First-principles data

Pt3Cu2 (space group P4/m), (110) surface, 8.6 Å film; HSE06 (remark: doubtful: it includes the strain energy of another functional's geometry); surface energy σ 2.0 J m⁻²
orthorhombic ordered Sb2Se1.5Te1.5(0 0 1) surface (space group Immm, no. 71), 10.8 Å slab; HSEsol (remark: doubtful: it includes the strain energy of another functional's geometry); surface energy σ 0.1 J m⁻²
In8Al (space group I4/mmm), (100) surface, 5.1 Å film; LDA (remark: doubtful: it includes the strain energy of another functional's geometry); surface energy σ 0.7 J m⁻²
CuAuSn (space group F-43m), (110) surface, 10.7 Å film; GGA-PBEsol; surface energy σ 0.9 J m⁻²